Simulation summary

compound, symmetry, theory, result
CaY2HfAs4, P2/m, r2SCAN, elastic modulus c46 17.6 GPa
BaMgMo2O8, P-3m1, r2SCAN, elastic modulus c11 110 GPa; elastic modulus c12 59.1 GPa; elastic modulus c13 36.5 GPa; elastic modulus c33 80.6 GPa; elastic modulus c44 22.7 GPa; elastic modulus c14 6.0 GPa